Calculated properties

Methanesulfonic acid adsorbed on SiOCH model surface of methylated a-SiO₂ (2.8 Si-CH₃/nm², 1.4 OH/nm²) (1.45 nm² cell) was studied in r²SCAN+rVV10 (remark: one patch of a glass that a learned potential made; the slab may have a lower form), where its d(O_ads–H_surf), shortest equals 1.79 Å, its d(H_ads–O_surf), shortest equals 1.86 Å and its total Bader charge of the adsorbed molecule equals -0.01 e.
Within r2SCAN, a Zn atom (bonded to 4 O at 1.92 to 2.04 Å) in low-density a-InGaZnO₄ (ρ = 4.75 g/cm³) (defect-free, quenched sample 7) (remark: such values missed their lab check; a learned potential made the glass) is found to have a ⁶⁷Zn NQCC (C_Q) of -15.7 MHz and an asymmetry ηQ of the quadrupole coupling tensor of 0.82.